DFT results

r2SCAN gives orthorhombic Cu2AuSn in #59 a formation energy of 0.01 eV atom⁻¹.
G0W0 with spin-orbit coupling predicts that tetragonal BaSrHf2O6 in #121 has a calculated Eg of 6.01 eV.
r2SCAN gives triclinic CrV2O7 in #2 a calculated smallest direct band-gap energy Eg,dir of 0.30 eV.
r2SCAN gives orthorhombic Cu3AuBe2 in #20 an average volume per atom of 11.3 A^3/atom.